1. solid C7H12Cl3N3Si (SMILES Cl[Si-]1(Cl)(Cl)N2CCC[N+]3=C2N1CCC3), molecular solid, space group: P21/c, formula units per primitive cell: 4: rev-vdW-DF2 d_avg(Si–Cl) 2.138 Å, d_avg(Si–N) 1.841 Å, shortest Cl···H contact between neighbouring molecules 2.71 Å, shortest Cl···C contact between neighbouring molecules 3.33 Å, shortest intermolecular d(Cl···Cl) 3.47 Å